{"compound": "tetragonal Ga₂Ir₂La", "space_group": "I4/mmm", "system": "(103) surface plane, Ir-terminated, with Ga beneath", "method": "DFT-r2SCAN", "work function [eV]": 4.16}